BLYP predicts that Cu5 Ge1 in C2/m has an enthalpy of formation of 0.08 eV atom⁻¹.
SevenNet-0 (machine-learned potential) gives S1 Sn7 Te6 in R-3m an enthalpy of formation of -0.33 eV atom⁻¹.
r²SCAN+rVV10 gives C1 N2 Nb3 V1 in Immm an enthalpy of formation of -0.99 eV atom⁻¹.
PET-OMat-S (machine-learned potential) predicts that Ag1 Sb1 Sn1 in P4/nmm has an enthalpy of formation of 0.08 eV atom⁻¹.
r²SCAN predicts that Ge4 Ni2 Ru1 in R-3m has an enthalpy of formation of -0.13 eV atom⁻¹.
PET-OMat-S (machine-learned potential) predicts that B4 Ta1 Y1 in P6/mmm has an enthalpy of formation of -0.72 eV atom⁻¹.
AM05 predicts that Cd6 S3 Se2 Te1 in R3m (remark: doubtful: it includes the strain energy of another functional's geometry) has an enthalpy of formation of -0.53 eV atom⁻¹.
SevenNet-0 (machine-learned potential) predicts that In2GaN3 in Pm has an enthalpy of formation of -0.09 eV atom⁻¹.
PET-MAD-S 1.6 (machine-learned potential) gives B1 Ca1 Li1 N2 in I-4m2 an enthalpy of formation of -1.14 eV atom⁻¹.
vdW-DF2 predicts that Al1 C1 La1 O1 in P63mc has an enthalpy of formation of -1.74 eV atom⁻¹.
GGA-PBEsol gives As1 Nb3 Sb3 Ta1 in Pmm2 an enthalpy of formation of -0.28 eV atom⁻¹.
PBEsol+D3(BJ) predicts that ordered Mg0.75Hg0.25S in Cmmm has an enthalpy of formation of -1.42 eV atom⁻¹.